Calculated properties

the gas-phase dissociative ionization e⁻ + Ni(CO)2(CNMe) → Ni(CO)2⁺ + CNMe + 2 e⁻ (CNMe: methyl isocyanide) was studied in B2GP-PLYP-D3(BJ)//ωB97X-D3(BJ) (remark: not checked against measurements; the double hybrid and the other functionals disagree), where its thermochemical threshold at 0 K equals 10.93 eV.
the gas-phase dissociative electron attachment e⁻ + TaOBr2 → TaOBr + Br⁻ was studied in r2SCAN-D4//ωB97X-D3(BJ) (remark: not checked against measurements; a ground state's spin is unsure), where its thermochemical threshold at 0 K equals 1.33 eV.
the dissociative attachment process e + SnI4 → I⁻ + SnI3 in the gas phase was studied in B2GP-PLYP-D3(BJ)//ωB97X-D3(BJ) (remark: not checked against measurements), where its thermochemical threshold at 0 K equals -0.62 eV.
Within ωB97M-V//ωB97X-D3(BJ), the gas-phase dissociative ionization e⁻ + NbCl5(AsH3) → NbCl4(AsH3)⁺ + Cl + 2 e⁻ (remark: not checked against measurements) is found to have a thermochemical threshold at 0 K of 10.37 eV.